r2SCAN meta-GGA gives the (111) surface of Sc2Ni6B (space group Fm-3m, cubic) (film 17.3 angstroms in thickness) an electronic DOS in a window of about ±0.2 eV centered on the Fermi energy of 0.476 states/eV per atom.
r2SCAN+D3(BJ) gives NbS2 (space group R-3m) an electronic DOS in a window of about ±0.2 eV centered on the Fermi energy of 0.607 states/eV per atom and an average Fermi velocity of 4.443 10⁵ m/s.
r2SCAN meta-GGA gives a (110) film of MgHfZrAg (about 9 Å thick, with Zn for the outermost Ag) an electronic DOS in a window of about ±0.2 eV centered on the Fermi energy of 0.742 states/eV per atom.
HSE12s gives the (001) surface of Pd2AsTe (space group P2_1/c, monoclinic) (film 8.6 angstroms in thickness) an electronic DOS in a window of about ±0.2 eV centered on the Fermi energy of 0.320 states/eV per atom.
EV93 predicts that the (100) surface of Sc2SbS (space group Pnma, orthorhombic) (film 9.9 angstroms in thickness) has an electronic DOS in a window of about ±0.2 eV centered on the Fermi energy of 0.534 states/eV per atom.
TASK predicts that the (001) surface of Sc2As (space group P4/nmm) (14.8 Å film) has an electronic DOS in a window of about ±0.2 eV centered on the Fermi energy of 0.851 states/eV per atom.
HLE17 gives Sc2AsS (space group R-3m, rhombohedral) an electronic DOS in a window of about ±0.2 eV centered on the Fermi energy of 0.481 states/eV per atom and an average Fermi velocity of 4.895 10⁵ m/s.
DFT (PBEsol) gives ZrTa2Nb3 (space group P4/mmm) an electronic DOS in a window of about ±0.2 eV centered on the Fermi energy of 1.528 states/eV per atom, a G_Hill of 38.87 GPa, an E_VRH of 108.0 GPa, a C11 of 238.5 GPa, a C12 of 120.5 GPa and a C13 of 130.5 GPa.
SOGGA gives the (110) surface of Mo2RuCu (space group P4mm) (9.0 Å film) an electronic DOS in a window of about ±0.2 eV centered on the Fermi energy of 0.988 states/eV per atom.
r2SCAN meta-GGA gives MgZrNi2 (space group Fm-3m) an electronic DOS in a window of about ±0.2 eV centered on the Fermi energy of 0.683 states/eV per atom and an average Fermi velocity of 4.857 10⁵ m/s.
r2SCAN+rVV10 predicts that Ru4RhNi (space group P3m1, trigonal) has an electronic DOS in a window of about ±0.2 eV centered on the Fermi energy of 0.984 states/eV per atom.
HSE06 hybrid DFT predicts that the (10-10) surface of YZrP2 (space group R-3m, rhombohedral) (film 6.6 angstroms in thickness) has an electronic DOS in a window of about ±0.2 eV centered on the Fermi energy of 0.477 states/eV per atom.
r2SCAN+rVV10 predicts that Sc2Hf2Co3 (space group R-3m) has an electronic DOS in a window of about ±0.2 eV centered on the Fermi energy of 0.363 states/eV per atom.
DFT-LDA gives the (110) surface of AgCu2Al (space group P4mm, tetragonal) (film 8.7 angstroms in thickness) an electronic DOS in a window of about ±0.2 eV centered on the Fermi energy of 0.362 states/eV per atom.
DFT (PBEsol) predicts that Ag4Cu (space group R-3m, rhombohedral) has an electronic DOS in a window of about ±0.2 eV centered on the Fermi energy of 0.275 states/eV per atom.
MS1 predicts that the (110) surface of NiCu2Zn3 (space group P4/mmm) (3.7 Å film) (remark: doubtful) has an electronic DOS in a window of about ±0.2 eV centered on the Fermi energy of 0.441 states/eV per atom.
DFT (PBEsol) predicts that the (11-20) surface of NbRuGe (space group P-6m2, hexagonal) (film 8.5 angstroms in thickness) has an electronic DOS in a window of about ±0.2 eV centered on the Fermi energy of 0.889 states/eV per atom.
r2SCAN meta-GGA predicts that the (11-20) surface of PdAuNiSn2 (space group P3m1, trigonal) (film 4.4 angstroms in thickness) (remark: doubtful) has an electronic DOS in a window of about ±0.2 eV centered on the Fermi energy of 0.541 states/eV per atom.
DFT (PBEsol) predicts that the (110) surface of CoGaGe (space group F-43m) (9.8 Å film) has an electronic DOS in a window of about ±0.2 eV centered on the Fermi energy of 0.680 states/eV per atom.
vdW-DF-cx predicts that a (110) film of Ti3WRu2 (about 9 Å thick, with Co for the outermost Ru) has an electronic DOS in a window of about ±0.2 eV centered on the Fermi energy of 1.160 states/eV per atom and a maximum spin magnetic moment on a single atom of 0.002 μ_B.
r2SCAN+SOC predicts that Ba2Pt (space group R-3m, rhombohedral) has an electronic DOS in a window of about ±0.2 eV centered on the Fermi energy of 0.512 states/eV per atom and an average Fermi velocity of 4.338 10⁵ m/s.
SG4 predicts that the (100) surface of Pd8Au3 (space group C2/m, monoclinic) (film 8.5 angstroms in thickness) has an electronic DOS in a window of about ±0.2 eV centered on the Fermi energy of 1.600 states/eV per atom.
HSE06 hybrid DFT predicts that the (110) surface of MnFe4PtNi4 (space group P4mm) (7.2 Å film) has an electronic DOS in a window of about ±0.2 eV centered on the Fermi energy of 0.287 states/eV per atom, a spin polarization around the Fermi energy of -21.18 % and a maximum spin magnetic moment on a single atom of 4.386 μ_B.
r2SCAN meta-GGA gives the (110) surface of Cu4Al (space group I4/m) (12.2 Å film) an electronic DOS in a window of about ±0.2 eV centered on the Fermi energy of 0.304 states/eV per atom.
DFT (PBEsol) gives the (110) surface of NbRhSb (space group F-43m, cubic) (film 6.5 angstroms in thickness) an electronic DOS in a window of about ±0.2 eV centered on the Fermi energy of 0.562 states/eV per atom and a maximum spin magnetic moment on a single atom of 0.000 μ_B.
HSE06 hybrid DFT gives Hf2GaN (space group R3m, rhombohedral) an electronic DOS in a window of about ±0.2 eV centered on the Fermi energy of 0.267 states/eV per atom and an average Fermi velocity of 6.714 10⁵ m/s.
DFT (PBEsol) gives a (100)-cut slab of Sc2Te (~8 Å thick) an electronic DOS in a window of about ±0.2 eV centered on the Fermi energy of 1.360 states/eV per atom.
HISS gives the (110) surface of Fe4ZnGa (space group C2/m, monoclinic) (film 7.0 angstroms in thickness) an electronic DOS in a window of about ±0.2 eV centered on the Fermi energy of 0.225 states/eV per atom, a spin polarization around the Fermi energy of 7.96 % and a maximum spin magnetic moment on a single atom of 3.111 μ_B.
r2SCAN+SOC gives TiMo3 (space group Cmmm, orthorhombic) an electronic DOS in a window of about ±0.2 eV centered on the Fermi energy of 0.835 states/eV per atom and an average Fermi velocity of 4.564 10⁵ m/s.
HISS gives Hf4GaGeC2 (space group P-6m2, hexagonal) an electronic DOS in a window of about ±0.2 eV centered on the Fermi energy of 0.271 states/eV per atom.
HSE06 hybrid DFT gives Ag4Cu3 (space group C2/m) an electronic DOS in a window of about ±0.2 eV centered on the Fermi energy of 0.217 states/eV per atom.
BLYP predicts that the (100) surface of LaAu2GaSi (space group P4/nmm, tetragonal) (film 6.5 angstroms in thickness) (remark: doubtful) has an electronic DOS in a window of about ±0.2 eV centered on the Fermi energy of 0.459 states/eV per atom.